{"compound": "C6H16CaN14O10", "space_group": "P-1, #2", "method": "r2SCAN+rVV10", "theoretical min. direct gap [eV]": 1.69}
{"compound": "MoRb2BrCl6", "space_group": "P1, #1", "method": "hybrid DFT (HSE06)", "theoretical min. direct gap [eV]": 1.06}